DFT results

NNb3Ni (space group Cmcm, No. 63); r²SCAN; mean Bader basin volume (Nb): 14.4 Å³; mean Bader basin volume (Ni): 16.0 Å³; mean Bader basin volume (N): 10.0 Å³